Calculated properties

Be1 Rb1 Sb1 (space group No. 187) was studied in HSE06 hybrid DFT, where its average electron effective mass equals 0.45 m0.
Within DFT (PBEsol), NaCl-type magnesium telluride is found to have a bulk modulus B of 50 GPa.